Task: estimate the HSE06 on r2SCAN geometries result for an O atom (bonded to 1 In and 2 Ga; 2.74 Å from the defect) at interstitial H (charge -1; as H on metal; nearest metals Ga at 1.8 Å, In at 1.9 Å, Ga at 2.5 Å, Ga at 2.9 Å and Ga at 3.1 Å) in a-InGaO (In:Ga = 2:1) (remark: such values missed their lab check; a learned potential made the glass; usually not the lowest form at this charge).
Answer: NQCC C_Q for ¹⁷O -5.28 MHz

Task: estimate the DFT-HSE06 result for a niobium-on-aluminum substitution in alpha-alumina (space group R-3c) (charge +1, spin 1/2, about C1 symmetry, nucleus: O with 3 Al at 1.86 to 1.99 Å and 1 Nb at 2.01 Å, 2.01 Å from the atom with the most spin).
Answer: oxygen-17 hyperfine interaction tensor eigenvalue closest to zero 6.28 MHz, principal component of A(¹⁷O) with the second-largest magnitude 6.83 MHz, largest-magnitude principal value of the ¹⁷O hyperfine tensor -15.2 MHz and A_iso^core(¹⁷O) 4.06 MHz

Q: What does HSE06-D3(BJ)//r2SCAN+rVV10 give for the etch step (*N)2(*NH)Si(NH2) + HCl(g) + H2O(g) → (*N)2(*NH)SiCl + H2O(g) + NH3(g) (HCl replacing NH2, with H2O as the proton's relay) on β-Si3N4(0001) with a NH2 coverage of 6.0 nm⁻² and a NH coverage of 6.0 nm⁻² (1.50 nm² surface cell) (remark: r2SCAN+rVV10 missed its lab check on barriers; a higher saddle may lie on the way; the saddle covers only a later part of the step)?
A: The barrier height measured from the adsorbed state is 2.18 eV and the TS energy relative to separated reactants is 0.40 eV.

Task: estimate the optB88-vdW on rev-vdW-DF2 geometries result for an ordered monolayer of the phosphonic acid C6H2F5O3P (R-PO(OH)2 → RPO3H* + ½ H2, R = pentafluorophenyl) on bare Mo(110) (3.58 molecules per nm², 2 per cell) (remark: not checked against measurements).
Answer: reaction energy per molecule relative to the uncoated surface and gas-phase molecules (negative = favorable) -3.35 eV

Task: estimate the r2SCAN + one-dimensional multiphonon theory with HSE06 coupling result for an iron-on-lanthanum substitution in hexagonal lanthanum oxide (space group P-3m1) (M_tot = 5 μ_B at q = 0, M_tot = 4 μ_B at q = -1) (remark: the carrier changes its orbital on the way; one vibration describes it poorly; the host also self-traps holes; other routes probably dominate; such values missed their lab check badly, and real capture can be far faster).
Answer: hole-capture cross section of the -1 charge state at room temperature, direct multiphonon process 5.5e-20 cm²

Task: estimate the ωB97X-D3(BJ) result for gaseous Co(C2Me2)(CO)2(NO)⁻ (doublet, anion of: (2-butyne)dicarbonyl(nitrosyl)cobalt).
Answer: C2Me2-Co-N angle 109 degrees

Task: estimate the HISS result for a vanadium-on-aluminum substitution in 2H-aluminum nitride (M_tot = 1 μ_B at q = +1, M_tot = 2 μ_B at q = 0) (remark: such barriers missed their lab check, and real ones can be far lower).
Answer: classical thermal barrier for hole capture from the 1D configuration-coordinate model, starting charge state 0 0.67 eV and Marcus barrier for hole capture in charge state 0 0.59 eV

Task: estimate the optB86b-vdW on r2SCAN geometries result for a lanthanum-on-tantalum substitution in Ta4N5 (space group I4/m) (remark: not checked against measurements).
Answer: defect formation energy of dissolved La, chemical potentials fixed by bulk La and bulk Ta 2.52 eV

Task: estimate the DD-r2SCAN result for the cadmium-vacancy pair (Cd_Ga–V_N) in hexagonal gallium nitride (most stable configuration of each charge state) (remark: not checked against measurements).
Answer: lowest principal value of the force dipole tensor at defect charge q = +2, Fermi level at the top of the valence band (positive when it dilates the crystal) 14.6 eV, elastic dipole tensor, middle principal component, q = +2, E_F at VBM, positive if the defect expands the lattice 19.7 eV and highest principal component of the elastic dipole tensor, P_max (charge state +2, Fermi level at the valence band maximum, positive for expansion of the host) 23.3 eV

Task: estimate the rev-vdW-DF2//r2SCAN+rVV10 result for Ta(NMe2)5 adsorbed on fluorinated bixbyite In2O3(111), with 3.4 bridging F per nm² (molecular adsorption, coverage 0.56 nm⁻²) (remark: not checked against measurements; a bond of the surface opens).
Answer: binding energy to the surface (negative if bound) -1.46 eV

Task: estimate the r2SCAN+rVV10 result for the band of the bend of OH bonded to Si (mixed with the Si-O stretch of OH bonded to Si; motion of the slab's own bonds; 2 modes per cell) at the reacting site before the step O-HfBr3* + H → O-HfBr2* + HBr (earlier: HfBr4 binds at O-H and loses Br as HBr) on hydroxylated α-cristobalite SiO2(101) (single silanols, 4.9 OH/nm²) (cell area 1.6 nm²) (remark: such values missed their lab check in r2SCAN+rVV10; less sure, as it couples to atoms that were held).
Answer: intensity-weighted mean harmonic frequency 873 cm⁻¹

Q: What does LAK on r2SCAN geometries give for an O atom (bonded to 3 In; 3.36 Å from the defect) at an O vacancy holding one H (charge +1; as H on metal; the missing O was bonded to 3 In; nearest metals In at 1.9 Å, In at 2.1 Å, In at 2.3 Å, In at 3.1 Å and Ga at 3.3 Å) in amorphous In-Ga-Zn oxide (In:Ga:Zn = 2:1:1) (remark: such values missed their lab check; a learned potential made the glass)?
A: The NQCC C_Q for ¹⁷O is 3.24 MHz.

Q: What does HSE06 ΔSCF give for a Ga atom (bonded to 2 N at 1.97 to 2.00 Å, 1 O at 2.19 Å and 1 Al at 2.52 Å; 2.1 Å from the defect's centre; 0.6 Å into the GaN from the interface at the Ga face (0001) of GaN) at an N vacancy (charge +1; 1.5 Å into the GaN from the interface at the Ga face (0001) of GaN) in a stack of Al2O3 on GaN(0001) (remark: atoms' shifts narrowly missed their lab check; one small model of the interface; the glass has partly ordered; includes a wider rearrangement of the stack; atoms move off their sites)?
A: The Ga 2p core-level shift (CLS) referenced to the same atom in the defect-free cell is 0.19 eV.

Task: estimate the HSE06 on r2SCAN+rVV10 geometries result for polar orthorhombic (Pca21) ZrO2 with La on 6.25% of the cation sites and Ta on 6.25% of the cation sites ((001) film at -2% biaxial strain, one quasi-random Zr28La2Ta2O64 cell, uniform polarization reversal with oxygen crossing the cation planes, through Pbcm) (remark: not checked against measurements).
Answer: polarization switching barrier 131.9 meV per formula unit

Task: estimate the DD-PBE0 result for amorphous tin zinc oxide (Sn:Zn = 2:1 in atomic ratio) with interstitial hydrogen (site-averaged, Fermi level at the conduction band minimum (n-type limit), ½H2 reference) (remark: a learned potential made the glass; not checked against measurements).
Answer: E_f (q = +1) -0.62 eV and defect formation energy for q = -1, with only the hydride counted at q = -1 1.12 eV

Task: estimate the r2SCAN with semicore states result for an In atom (bonded to 5 O at 2.07 to 2.39 Å) in a-InZnO (In:Zn = 2:1) (quenched sample no. 5, free of defects) (remark: such values missed their lab check, which had only other elements; a learned potential made the glass).
Answer: ¹¹⁵In nuclear quadrupole coupling constant (C_Q) 165 MHz

Task: estimate the harmonic transition-state theory on RPBE//rev-vdW-DF2 result for the reaction acac* → CH3CCHC(CH3)O* + O* on Al/Cu-terminated θ-CuAl2(101) (acac: acetylacetonate) (remark: the surface itself rearranges).
Answer: log10 of the site-normalized backward rate constant in s⁻¹ at unit coverages, 300 °C 5.5

Task: estimate the DFT-HSE06 result for near-interfacial In_i defect in an a-HfO2/a-In3GaZn2O8 stack (1.0 Å into the amorphous HfO2 from interface 1, bonded to 4 O at charge +3, bonded to 1 In + 3 O at charge +1) (remark: one site in one model).
Answer: total spin magnetization in charge state +1 0.00 μB, d(In–O), shortest bond of the In atom, q = +1 2.081 angstrom and IAO charge of the In atom, charge state +1 0.62 e

Task: estimate the PBEsol on r2SCAN geometries result for a single interstitial Zn atom in a-NbN (initially placed in the largest voids and relaxed, averaged over sites) (remark: not checked against measurements; a learned potential made the glass; an estimate, as the glass settled further at some sites).
Answer: solution energy relative to bulk Zn 0.85 eV

Q: What does r2SCAN on HSE06 geometries give for Ge on Zr's site next to a vacancy of O in monoclinic ZrO2 (space group P21/c) (charge -1, spin 1/2, on the O site with 3 Zr at a mean 2.09 Å, about C1 symmetry)?
A: The total spin population on the Ge atoms is 0.44 electrons, the total spin population on the O atoms is 0.27 electrons and the total spin population on the Zr atoms is 0.29 electrons.

Task: estimate the DFT-r2SCAN result for a Ga atom (bonded to 4 O; 3.70 Å from the defect) at an O vacancy holding one H (charge +1; as H on metal; the missing O was bonded to 3 Ga; nearest metals Ga at 1.9 Å, Ga at 2.0 Å, Ga at 2.4 Å, Ga at 2.8 Å and Ga at 3.6 Å) in Ga2O3 (amorphous) (remark: such values missed their lab check; a learned potential made the glass).
Answer: ⁷¹Ga C_Q -16.2 MHz and quadrupolar asymmetry parameter η_Q 0.53

Q: What does DFT-r2SCAN give for a single interstitial Ti atom in a-Ru50Ti50 (initially placed in the largest voids and relaxed, averaged over sites) (remark: a learned potential made the glass)?
A: The q_Bader(Ti) at the energy minimum is 1.20 e, the atomic volume of Ti at its relaxed site from Bader analysis is 10.5 Å³, the magnetic moment of Ti at its equilibrium site is 0 μB and the shortest Ti–X distance (X = any atom), relaxed geometry is 2.44 angstrom.

Q: What does RPBE-D3//r2SCAN+rVV10 give for InMe3 adsorbed on zinc-blende ZnS(110), with one H2S for each top Zn, a third of them split into SH and H (molecular adsorption, coverage 0.82 nm⁻²) (remark: not checked against measurements)?
A: The binding energy to the surface (negative if bound) is -0.69 eV.

Q: What does rev-vdW-DF2//r2SCAN+rVV10 give for the etch step (*Si)SiBr3 + Br2(g) → *SiBr + SiBr4(g) (Br2 breaking the last Si-Si back bond; once the site has reacted with 2 HBr) on hydrogen-passivated Si(100)-2×1 surface with one hydrogen atom on each dimer atom (1.18 nm² surface cell) (remark: not checked against measurements)?
A: The E_ads of the reactant (negative if bound) is -0.38 eV.

Q: What does PBE0-D3(BJ)//ωB97X-D3(BJ) give for the protonolysis reaction SiHCl(OH)2(g) + H2O(g) → SiH(OH)3(g) + HCl(g) (remark: the same calculation in ωB97M-V missed its lab check on activation energies)?
A: The singlet TS enthalpy relative to isolated reactants (T = 298 K) is 54.2 kJ mol⁻¹.

Task: estimate the DFT-r2SCAN result for a single C atom inserted into amorphous Ti47N33O20 (in one cell, at the highest saddle of the easiest endless path, with nearby atoms N 1.83, Ti 1.95, Ti 1.96, Ti 2.11, Ti 2.13 Å away, without zero-point energy) (remark: not checked against measurements; a site's energy may be too low, if the glass itself settled; a most stable site has a host atom moved to another place, and a lower one may have been missed; an unconverged hop may be higher; the chain of hops may not join up in DFT; for H in metallic glasses such barriers are mostly above the measured ones; a learned potential made the glass).
Answer: diffusivity activation energy (E_a) 4.52 eV

Q: What does r2SCAN+rVV10 give for initially clean Rh(111) after adsorption of 1.3 Cl atoms per nm² (0.75 nm² surface cell) (remark: its electronic state is in doubt; r2SCAN+rVV10's magnetism here may be an artefact)?
A: The back-bond scission count per cell is 0.

Q: What does DFT-r2SCAN give for an O atom (bonded to 2 In and 1 Ga; to 2 In, 1 Ga and 1 Zn without the defect; 2.37 Å from the defect) at an O vacancy (charge +2; the missing O was bonded to 4 In; nearest metals In at 2.2 Å, In at 2.4 Å, In at 2.5 Å, In at 2.7 Å and In at 3.6 Å) in amorphous oxide with a metal composition of In:Ga:Zn = 4:1:1 (remark: not checked against measurements; a learned potential made the glass; without the cell's charged background, about 0.2 eV higher per unit of positive charge; with the core hole its sign may differ)?
A: The O 1s binding energy shift in the initial-state approximation, relative to the O mean in the pristine film is 0.34 eV and the initial-state oxygen 1s core-electron binding energy minus that of the same atom without the defect is 0.42 eV.

Q: What does DFT-r2SCAN give for a Ge dangling bond (backed by two Ge and one Si) with added OH near the interface of SiO2 on relaxed Si0.25Ge0.75(001) (0.5 angstroms inside the Si0.25Ge0.75 from interface 2) (remark: one site in one model; one charge is only metastable; a lower structure may be missing; the passivant doesn't stay bonded at the defect; the defect moves or rebonds away from this site; its rebonding leaves an atom further out short of a bond; the same calculation in HSE06 missed its lab check)?
A: The (0/-2) charge transition level above the VBM of Si0.25Ge0.75 is 0.74 eV.

Task: estimate the LC-ωPBE-D3(BJ)/SMD//B3LYP-D4 result for the breaking of the germanium-germanium bond in Ge(GeH3)(OH)2-GeH3 (a molecular model of germanium) by the HF2⁻ ion in water (etchant at 1 mol/L, no additional explicit waters, associative path) (remark: this method missed its lab check; with so few waters the barrier may be far off; ωB97M-V's barriers for Ge and SiGe are far above those from measured etch rates).
Answer: activation free energy at 25 °C (largest rise from the reactants or any earlier minimum) 120.6 kJ mol⁻¹ and lg(k/s⁻¹) per bond from Eyring theory at 25 °C and c(etchant) = 1 mol/L -8.3

Q: What does r2SCAN on r2SCAN+rVV10 geometries give for a surface Ti atom (bonded to 5 O, and to O of the adsorbate; 1.6 Å below the adsorbate-free surface's top heavy atom) beside intact adsorbed BuOH on hydroxylated anatase TiO2(001), with 4.7 terminal OH per nm² (coverage 0.78 per nm²) (remark: the real surface's full reconstruction is left out)?
A: The Bader effective charge of titanium in the ground state is 2.34 e and the Bader charge of Ti with the core hole (hole charge included) is 2.14 e.

Q: What does r2SCAN ΔSCF on HSE06 geometries give for a Si atom (bonded to 1 O at 1.87 Å and 3 Si at 2.34 to 2.38 Å; 2.5 Å from the defect's centre; 0.8 Å into the Si0.75Ge0.25 from the interface) at interstitial H (charge +1; 1.2 Å into the amorphous SiO2 from the interface) in a stack of SiO2 on Si0.75Ge0.25(110) biaxially strained to the Si lattice constant (remark: atoms' shifts narrowly missed their lab check; one small model of the interface; the frozen core made Si's shifts 12% too large in test molecules)?
A: The Si 2p core-level shift (CLS) referenced to the same atom in the defect-free cell is 0.71 eV.